DFT results

TASK on r2SCAN+rVV10 geometries gives a shorted capacitor of polar (Pca21) Hf0.5Zr0.5O2 (001) between W(110) electrodes (8 cation planes thick, ordered alloy, bcc W strained to fit the film, abrupt single-domain model, polarization counted from cubic fluorite, with 1/2 F added for each outermost cation at its top interface, at the top electrode) (remark: the same calculation in r2SCAN+rVV10 missed its lab check; includes any change in the interface's bonding) an n-type Schottky barrier for P away from the electrode relative to P toward it of -0.56 eV.
RPBE on r2SCAN+rVV10 geometries gives a shorted capacitor of wurtzite Al0.67Sc0.33N (0001) between Pt(111) electrodes (8 cation planes thick, ordered alloy with zigzag chains of the rarer cation, at +1% biaxial strain, fcc Pt strained to fit the film, abrupt single-domain model) (remark: the same calculation in r2SCAN+rVV10 missed its lab check; includes any change in the interface's bonding) an n-type Schottky barrier for P away from the electrode relative to P toward it of -0.19 eV.
LDA on r2SCAN+rVV10 geometries predicts that an MFM capacitor at 0 V (ferroelectric: tetragonal P4mm BaTiO₃ (001), both electrodes: Pt (001)) (17 cation planes with TiO₂ outermost, ε_biaxial = -3%, Pt in the fcc structure strained to the film's in-plane cell, sharp-interface monodomain model) (remark: the same calculation in r2SCAN+rVV10 missed its lab check; a band edge is near the Fermi level in r2SCAN+rVV10, so carriers may spill into the film; includes any change in the interface's bonding) has an n-type Schottky barrier for P away from the electrode relative to P toward it of 0.60 eV.
PBEsol on r2SCAN+rVV10 geometries gives a shorted capacitor of tetragonal (P4mm) BaTiO3 (001) between Co-ended CoAl(001) electrodes (17 cation planes thick, ending in BaO, CsCl-type CoAl strained to fit the film, abrupt single-domain model) (remark: the same calculation in r2SCAN+rVV10 missed its lab check; sensitive to spin; carriers spilled into the film in r2SCAN+rVV10, so barriers and fields reflect a pinned band edge, not the interface; includes any change in the interface's bonding) an n-type Schottky barrier for P away from the electrode relative to P toward it of 0.61 eV.
PBEsol on r2SCAN+rVV10 geometries gives an MFM capacitor at 0 V (ferroelectric: tetragonal P4mm PbTiO₃ (001), both electrodes: Pt (001)) (21 cation planes thick, ending in PbO, fcc Pt strained to fit the film, abrupt single-domain model) (remark: the same calculation in r2SCAN+rVV10 missed its lab check; includes any change in the interface's bonding) an n-type Schottky barrier for P away from the electrode relative to P toward it of 0.31 eV.
RPBE on r2SCAN+rVV10 geometries gives a shorted capacitor of polar (Pca21) ZrO2 (001) between Ru(0001) electrodes (8 cation planes thick, hcp Ru strained to fit the film, abrupt single-domain model, polarization counted from cubic fluorite) (remark: the same calculation in r2SCAN+rVV10 missed its lab check; the electrode is strained by up to 5.5%; includes any change in the interface's bonding) an n-type Schottky barrier for P away from the electrode relative to P toward it of -0.18 eV.
TASK on r2SCAN+rVV10 geometries gives a shorted capacitor of wurtzite Al0.67Sc0.33N (0001) between Ti-ended TiN(111) electrodes (8 cation planes thick, ordered alloy with zigzag chains of the rarer cation, rock-salt TiN strained to fit the film, abrupt single-domain model, with 1 N added for each outermost cation at its top interface, at the top electrode) (remark: the same calculation in r2SCAN+rVV10 missed its lab check; the electrode is strained by up to 5.6%; an electrode reconstructed; includes any change in the interface's bonding) an n-type Schottky barrier for P away from the electrode relative to P toward it of 0.07 eV.
r2SCAN+rVV10 gives a shorted MIM capacitor with a wurtzite Al₀.₆₇Sc₀.₃₃N(0001) dielectric and Ta(110) electrodes (8 cation planes thick, ordered alloy with zigzag chains of the rarer cation, bcc Ta strained to fit the film, single domain) (remark: this method missed its lab check; the electrode is strained by up to 5.2%; an interface reacted; includes any change in the interface's bonding) an n-type Schottky barrier for P away from the electrode relative to P toward it of -0.11 eV, a thick-film-scaled change in the interfacial barrier E_C − E_F on ferroelectric switching (P away from minus toward the electrode) of -0.11 eV and an effective screening length of the electrodes of -0.004 angstrom.
spin-polarized r2SCAN+rVV10 on geometries relaxed without spin predicts that a shorted thin-film capacitor of wurtzite-structured Al₀.₆₇Sc₀.₃₃N(0001) with Al-terminated RhAl(001) as top and bottom electrodes (8-cation-plane alloy film, zigzag-chain minority-cation order, CsCl-type RhAl strained to match, abrupt contacts, single-domain state) (remark: the same calculation in r2SCAN+rVV10 missed its lab check; the electrode is strained by up to 5.3%; includes any change in the interface's bonding) has an n-type Schottky barrier for P away from the electrode relative to P toward it of -1.08 eV.
RPBE on r2SCAN+rVV10 geometries gives a shorted capacitor of wurtzite AlN (0001) between Cr(110) electrodes (8 cation planes thick, bcc Cr strained to fit the film, abrupt single-domain model) (remark: the same calculation in r2SCAN+rVV10 missed its lab check; includes any change in the interface's bonding) an n-type Schottky barrier for P away from the electrode relative to P toward it of -0.77 eV.
LDA on r2SCAN+rVV10 geometries gives a short-circuited Ru(0001)/Hf₀.₅Zr₀.₅O₂(111)/Ru(0001) capacitor with a polar Pca2_1 film (6 cation planes thick, ordered alloy, hcp Ru strained to fit the film, abrupt single-domain model, polarization counted from cubic fluorite, with Si in place of all the outermost cations at its top interface, at the bottom electrode) (remark: the same calculation in r2SCAN+rVV10 missed its lab check; includes any change in the interface's bonding) an n-type Schottky barrier for P away from the electrode relative to P toward it of -0.10 eV.
r2SCAN+rVV10 gives a shorted MIM capacitor with a wurtzite Al₀.₆₇Sc₀.₃₃N(0001) dielectric and Mo(110) electrodes (6-cation-layer monodomain film, minority cations ordered in zigzag chains, sharp interfaces, bcc Mo electrodes strained to the film lattice) (remark: this method missed its lab check; the film is so thin that its interfaces distort its middle; includes any change in the interface's bonding) an n-type Schottky barrier for P away from the electrode relative to P toward it of -0.51 eV, a thick-film-scaled change in the interfacial barrier E_C − E_F on ferroelectric switching (P away from minus toward the electrode) of -0.48 eV and an effective screening length of the electrodes of -0.020 angstrom.
TASK on r2SCAN+rVV10 geometries predicts that a (001)-oriented ferroelectric PbTiO₃ film (P4mm) sandwiched between short-circuited rhodium-terminated RhAl(001) electrodes (17 cation layers, PbO-terminated, CsCl-type RhAl strained to match the film, abrupt interfaces, single domain) (remark: the same calculation in r2SCAN+rVV10 missed its lab check; the electrode is strained by up to 7.8%; includes any change in the interface's bonding) has an n-type Schottky barrier for P away from the electrode relative to P toward it of 0.35 eV.
RPBE on r2SCAN+rVV10 geometries predicts that an MFM capacitor at 0 V (ferroelectric: tetragonal P4mm PbTiO₃ (001), both electrodes: Cr (001)) (thickness 17 cation planes, terminated by TiO₂, body-centered cubic chromium strained to match the ferroelectric, abrupt junctions, single-domain state) (remark: the same calculation in r2SCAN+rVV10 missed its lab check; carriers spilled into the film in r2SCAN+rVV10, so barriers and fields reflect a pinned band edge, not the interface; includes any change in the interface's bonding) has an n-type Schottky barrier for P away from the electrode relative to P toward it of 0.48 eV.
PBEsol on r2SCAN+rVV10 geometries gives a short-circuited Mo(110)/Hf₀.₅Zr₀.₅O₂(001)/Mo(110) capacitor with a polar Pca2_1 film (8 cation planes thick, ordered alloy, bcc Mo strained to fit the film, abrupt single-domain model, polarization counted from cubic fluorite, with Al in place of all the outermost cations and 1/2 O removed for each outermost cation at its top interface, at the top electrode) (remark: the same calculation in r2SCAN+rVV10 missed its lab check; includes any change in the interface's bonding) an n-type Schottky barrier for P away from the electrode relative to P toward it of 1.63 eV.
PBEsol on r2SCAN+rVV10 geometries gives a shorted capacitor of tetragonal (P4mm) PbTiO3 (001) between Ni-ended NiAl(001) electrodes (17 cation planes thick, ending in PbO, CsCl-type NiAl strained to fit the film, abrupt single-domain model) (remark: the same calculation in r2SCAN+rVV10 missed its lab check; a band edge may be pinned at the Fermi level; includes any change in the interface's bonding) an n-type Schottky barrier for P away from the electrode relative to P toward it of 0.63 eV.
PBEsol on r2SCAN+rVV10 geometries predicts that a wurtzite-structured Al₀.₆₇Sc₀.₃₃N(0001) thin film with titanium-terminated TiB₂(0001) top and bottom electrodes shorted together (8-cation-plane alloy film, zigzag-chain minority-cation order, AlB₂-type TiB₂ strained to match, abrupt contacts, single-domain state) (remark: the same calculation in r2SCAN+rVV10 missed its lab check; the electrode is strained by up to 6.8%; sensitive to spin; includes any change in the interface's bonding) has an n-type Schottky barrier for P away from the electrode relative to P toward it of -1.02 eV.
TASK on r2SCAN+rVV10 geometries predicts that a short-circuited Re(0001)/ZrO₂(001)/Re(0001) capacitor with a polar Pca2_1 film (hcp rhenium constrained to the film's in-plane cell, film 8 cationic layers thick, one domain, sharp interfaces, polarization defined against the cubic fluorite parent) (remark: the same calculation in r2SCAN+rVV10 missed its lab check; the electrode is strained by up to 6.0%; includes any change in the interface's bonding) has an n-type Schottky barrier for P away from the electrode relative to P toward it of -0.68 eV.
PBEsol with a finer k-mesh on r2SCAN+rVV10 geometries predicts that a (001)-oriented ferroelectric PbTiO₃ film (P4mm) sandwiched between short-circuited iridium-terminated IrAl(001) electrodes (17 cation layers, PbO-terminated, CsCl-type IrAl strained to match the film, abrupt interfaces, single domain) (remark: the same calculation in r2SCAN+rVV10 missed its lab check; the electrode is strained by up to 8.3%; sensitive to the k-mesh; includes any change in the interface's bonding) has an n-type Schottky barrier for P away from the electrode relative to P toward it of -0.04 eV.
RPBE on r2SCAN+rVV10 geometries predicts that a shorted capacitor of polar (Pca21) Hf0.5Zr0.5O2 (001) on Ti-ended TiN(111) and under W(110) (8 cation planes thick, ordered alloy, rock-salt TiN and bcc W strained to fit the film, abrupt single-domain model, polarization counted from cubic fluorite, at the bottom electrode) (remark: the same calculation in r2SCAN+rVV10 missed its lab check; includes any change in the interface's bonding) has an n-type Schottky barrier for P away from the electrode relative to P toward it of 0.57 eV.
PBEsol on r2SCAN+rVV10 geometries predicts that a shorted capacitor of wurtzite GaN (0001) between Zr(0001) electrodes (8 cation planes thick, hcp Zr strained to fit the film, single domain) (remark: the same calculation in r2SCAN+rVV10 missed its lab check; an electrode reconstructed; an interface reacted; includes any change in the interface's bonding) has an n-type Schottky barrier for P away from the electrode relative to P toward it of -1.17 eV.
r2SCAN+rVV10 predicts that a shorted metal-ferroelectric-metal structure of Pca2_1 HfO₂(001) with Ti-terminated TiN(111) as top and bottom electrodes (single-domain slab with 6 cation planes, rock-salt-structured TiN strained to match it, abrupt contacts, P = 0 for cubic fluorite) (remark: this method missed its lab check; the film is so thin that its interfaces distort its middle; includes any change in the interface's bonding) has an n-type Schottky barrier for P away from the electrode relative to P toward it of -0.08 eV, a thick-film-scaled change in the interfacial barrier E_C − E_F on ferroelectric switching (P away from minus toward the electrode) of -0.08 eV and an effective screening length of the electrodes of -0.006 angstrom.
RPBE on r2SCAN+rVV10 geometries predicts that a shorted metal-ferroelectric-metal structure of Pca2_1 Hf₀.₅Zr₀.₅O₂(001) with Ta-terminated TaN(111) as top and bottom electrodes (abrupt monodomain MFM stack, ordered alloy of 8 cation layers, rs-TaN strained to the ferroelectric's lattice, P with respect to cubic fluorite) (remark: the same calculation in r2SCAN+rVV10 missed its lab check; an electrode reconstructed; includes any change in the interface's bonding) has an n-type Schottky barrier for P away from the electrode relative to P toward it of -0.60 eV.
TASK on r2SCAN+rVV10 geometries predicts that a shorted capacitor of polar (Pca21) Hf0.5Zr0.5O2 (111) between Rh(111) electrodes (8 cation planes thick, ordered alloy, fcc Rh strained to fit the film, abrupt single-domain model, polarization counted from cubic fluorite) (remark: the same calculation in r2SCAN+rVV10 missed its lab check; includes any change in the interface's bonding) has an n-type Schottky barrier for P away from the electrode relative to P toward it of -0.12 eV.
LDA on r2SCAN+rVV10 geometries gives a shorted thin-film capacitor of wurtzite-structured GaN(0001) with Zr-terminated ZrN(111) as top and bottom electrodes (8 cation layers thick, rock-salt ZrN strained to match the film, abrupt interfaces, single domain) (remark: the same calculation in r2SCAN+rVV10 missed its lab check; carriers spilled into the film in r2SCAN+rVV10, so barriers and fields reflect a pinned band edge, not the interface; includes any change in the interface's bonding) an n-type Schottky barrier for P away from the electrode relative to P toward it of -1.49 eV.
LDA on r2SCAN+rVV10 geometries predicts that a shorted MIM capacitor with a wurtzite AlN(0001) dielectric and W(111) electrodes (single-domain film of 8 cation layers, sharp interfaces, bcc W electrodes strained to the film lattice) (remark: the same calculation in r2SCAN+rVV10 missed its lab check; includes any change in the interface's bonding) has an n-type Schottky barrier for P away from the electrode relative to P toward it of 0.21 eV.
PBEsol with a finer k-mesh on r2SCAN+rVV10 geometries gives a shorted metal-ferroelectric-metal structure of Pca2_1 Hf₀.₅Zr₀.₅O₂(001) with Ti-terminated TiN(111) as top and bottom electrodes (8 cation planes thick, ordered alloy, rock-salt TiN strained to fit the film, abrupt single-domain model, polarization counted from cubic fluorite, with 1/6 O added for each outermost cation at its top interface, at the top electrode) (remark: the same calculation in r2SCAN+rVV10 missed its lab check; sensitive to spin; includes any change in the interface's bonding) an n-type Schottky barrier for P away from the electrode relative to P toward it of -0.09 eV.
PBEsol on r2SCAN+rVV10 geometries gives a shorted capacitor of wurtzite AlN (0001) between Al(111) electrodes (6 cation planes thick, fcc Al strained to fit the film, abrupt single-domain model) (remark: the same calculation in r2SCAN+rVV10 missed its lab check; the film is so thin that its interfaces distort its middle; an electrode reconstructed; includes any change in the interface's bonding) an n-type Schottky barrier for P away from the electrode relative to P toward it of -0.08 eV.
LDA on r2SCAN+rVV10 geometries gives a shorted capacitor of polar (Pca21) HfO2 (111) between Ir(111) electrodes (6 cation planes thick, fcc Ir strained to fit the film, abrupt single-domain model, polarization counted from cubic fluorite) (remark: the same calculation in r2SCAN+rVV10 missed its lab check; includes any change in the interface's bonding) an n-type Schottky barrier for P away from the electrode relative to P toward it of -0.13 eV.
RPBE on r2SCAN+rVV10 geometries gives a shorted thin-film capacitor of wurtzite-structured Zn₀.₆₇Mg₀.₃₃O(0001) with N-terminated TiN(111) as top and bottom electrodes (single-domain film of 8 cation layers, zigzag-chain ordering of the minority cation, abrupt interfaces, rocksalt TiN coherently strained to the film) (remark: the same calculation in r2SCAN+rVV10 missed its lab check; the electrode is strained by up to 6.1%; an electrode reconstructed; a band edge is near the Fermi level in r2SCAN+rVV10, so carriers may spill into the film; includes any change in the interface's bonding) an n-type Schottky barrier for P away from the electrode relative to P toward it of -0.72 eV.
PBEsol on r2SCAN+rVV10 geometries gives a shorted MIM capacitor with a wurtzite AlN(0001) dielectric and Mo(110) electrodes (single-domain film of 12 cation layers, sharp interfaces, bcc Mo electrodes strained to the film lattice) (remark: the same calculation in r2SCAN+rVV10 missed its lab check; includes any change in the interface's bonding) an n-type Schottky barrier for P away from the electrode relative to P toward it of -0.59 eV.
r2SCAN+rVV10 gives a shorted thin-film capacitor of wurtzite-structured Al₀.₇₅Y₀.₂₅N(0001) with N-terminated TaN(111) as top and bottom electrodes (single-domain film of 8 cation layers, zigzag-chain ordering of the minority cation, abrupt interfaces, rocksalt TaN coherently strained to the film) (remark: this method missed its lab check; the electrode is strained by up to 7.8%; an electrode reconstructed; includes any change in the interface's bonding) an n-type Schottky barrier for P away from the electrode relative to P toward it of -0.31 eV, a thick-film-scaled change in the interfacial barrier E_C − E_F on ferroelectric switching (P away from minus toward the electrode) of -0.30 eV and an effective screening length of the electrodes of -0.012 angstrom.